When Cd(CH4N2S)2(SCN)2·2H2O (P-1) is calculated with r2SCAN+rVV10, the gap slope with pressure is -76.8 meV/GPa, the calculated gap slope with log volume is 1.30 eV, the calculated least direct gap slope with log volume is 0.40 eV and the hydrostatic bulk modulus is 17.0 GPa.
When Ga4 Hf2 Y1 (I4/mmm) is calculated with DFT (r2SCAN), the states at the Fermi level is 0.57 per eV per atom.